AgGdGe (space group P6̄2m, hexagonal) / HSE06+D3 (remark: in its own antiferromagnetic order) / net spin moment 0.00 μB per atom
tetragonal Mo₅Si₃ / r2SCAN-L / net spin moment 0.00 μB per atom
tetragonal CsO₂ (space group I4/mmm, tetragonal) / vdW-DF-cx / net spin moment 0.33 μB per atom
ThRh3 (space group Pm-3m) / vdW-DF2 / net spin moment 0.00 μB per atom
T′-CuNd₂O₄ (space group I4/mmm, tetragonal) / vdW-DF3-opt2 (remark: 4f moments left out) / net spin moment 0.01 μB per atom
tetragonal KO2 (space group I4/mmm) / MS2 (remark: in its own antiferromagnetic order) / net spin moment 0.00 μB per atom
Ce3Pd3Bi4 (space group I-43d) / optB86b-vdW / net spin moment 0.00 μB per atom
L12 Ni₃Si / PBE+D3 / net spin moment 0.00 μB per atom
PrFe4P12 (space group Im-3) / LAK (remark: 4f moments left out) / net spin moment 0.04 μB per atom
Ga₃Ce₃Ge₂O₁₀S₃ (space group P6̄2c, hexagonal) / HSEsol / net spin moment 0.14 μB per atom
VCl₃ (space group R3̄, rhombohedral) / revPBE+D3 / net spin moment 0.50 μB per atom
rock-salt UN / DFT (PBE) / net spin moment 0.65 μB per atom